First-principles data

compound	system	functional	remark	shortest bond length Rh-Rh [Å]	longest bond length Rh-Rh [Å]	bond length Rh-Cl (to the adsorbate) [Å]	bond length Rh-Al (to the adsorbate) [Å]
Rh(111) (clean surface)	surface Rh atom (bonded to 9 Rh, and to Cl and Al of the adsorbate; 0.1 Å above the adsorbate-free surface's top heavy atom) beside intact adsorbed AlMe2Cl, areal coverage of 1.01 per square nanometer	r2SCAN+rVV10	partly dissociated, with a bond stretched by over 18%; at best metastable, as a reacted form is lower	2.67	2.76	2.44	2.81